{"formula": "orthorhombic InAgS₂", "xc": "the RPA on two polymorphs", "random phase approximation correction to the energy above the starting structure [meV/atom]": 0.0, "RPA relative energy (starting structure as zero) [meV/atom]": 0.0}
{"formula": "zincblende ZnO", "xc": "the RPA on two polymorphs", "random phase approximation correction to the energy above the starting structure [meV/atom]": 0.0, "RPA relative energy (starting structure as zero) [meV/atom]": 0.0}